Computed values

1. Pb2HfS4 (Pbam): r2SCAN+rVV10 average Bader volume per Pb atom 24.5 Å³, average Bader volume per Hf atom 12.5 Å³, average Bader volume per S atom 27.4 Å³